We ran PBEsol on r²SCAN geometries on an K atom occupying an Ta site in amorphous TaB₂ (mean of the per-site values) (remark: not checked against measurements; a learned potential made the glass; some hops differ from the host atom's; only 2 sites gave a value; sites were chosen for an easy hop of the host's atom) and found that its vacancy binding energy, E_b, with a neighbouring Ta vacancy (positive if attractive) is 0.40 eV and its activation energy of the vacancy hop relative to that of Ta itself (difference in barriers minus vacancy binding) is -1.83 eV.

When the etch step (*O)SiF3 + NF3(g) → *ONF2 + SiF4(g) (NF3 breaking the last Si-O back bond; once the site has reacted with 1 HF) on amorphous SiO₂ with an areal fluorine density of 4.1 atoms/nm² (reacting Si initially has nearest neighbors F at 1.56, 1.57 and 1.57 Å and O at 1.61 Å and loses its bond to the one at 1.61 Å, 1.45 nm² cell) is calculated with HSE06-D3(BJ)//r²SCAN+rVV10 with a ωB97M-V cluster correction (remark: not checked against measurements; one patch of a glass that a learned potential made; one site of one small amorphous model; the surface is metastable, as it has a lower form), the reactant adsorption energy (negative if bound) is -0.12 eV, the ΣE(isolated products) − ΣE(isolated reactants) is -0.11 eV and the ΔE (separated reactants → adsorbed products) is -0.42 eV.

When an O atom (neighbours Ga at 1.90 Å (which has 5 O), Ga at 1.91 Å (4 O), In at 2.25 Å (6 O), In at 2.43 Å (6 O); 3.97 Å from the defect) at an O vacancy (charge +2; the missing O was bonded to 1 In and 2 Ga; nearest metals Ga at 2.1 Å, In at 2.4 Å, Ga at 2.6 Å, In at 3.3 Å and In at 3.3 Å) in amorphous indium gallium oxide with an atomic In:Ga ratio of 2:1 is calculated with r²SCAN with a full core hole (remark: such values missed their lab check; a learned potential made the glass), the shift in the O K-edge absorption threshold with respect to the same atom without the defect is 0.31 eV and the O K-edge XAS centroid shift vs. the same atom in the defect-free structure is 0.04 eV.

When an O atom (bonded to 4 In; 3.55 Å from the defect) at an O vacancy holding two H (charge +2; as one H on metal and a hydroxyl; the missing O was bonded to 1 In, 1 Ga and 1 Zn; nearest metals Zn at 1.9 Å, Ga at 1.9 Å, In at 2.3 Å, Ga at 3.3 Å and In at 3.7 Å) in amorphous In-Ga-Zn-O (In:Ga:Zn = 3:2:1) is calculated with r2SCAN (remark: such values missed their lab check; a learned potential made the glass), the ¹⁷O C_Q is 4.00 MHz and the η (EFG) is 0.22.